Calculated properties

At the r²SCAN level, monoclinic La-Cu-In compound La3CuIn3 (C2/m) shows a nearest-neighbour Cu–In distance of 2.73 Å, a dNN(In–In) of 2.92 Å, a nearest-neighbour La–Cu distance of 3.30 Å and a nearest-neighbour La–In distance of 3.30 Å. At the r²SCAN+rVV10 level, SrY5Te6 (C2/m) shows a volume per atom of 29.9 Å³ per atom. According to r²SCAN, triclinic K6Pb2O5 (potassium lead oxide) (P-1) has a modulus of rigidity of 14.4 GPa, an E-modulus of 36.4 GPa, a Poisson coefficient of 0.26, a mass density of 4.09 g/cm³, a bulk modulus of 25.1 GPa and a universal anisotropy factor AU of 0.22. According to r²SCAN+rVV10 shifted to the HSE06 gap, monoclinic C12H15ClFN (P21) has a refractive index n along [010] at λ = 589 nm of 1.58, a RI at 589 nm (vibration direction 46° from a) of 1.68 and a principal index of refraction at λ = 589 nm with vibration direction 30° from c of 1.83.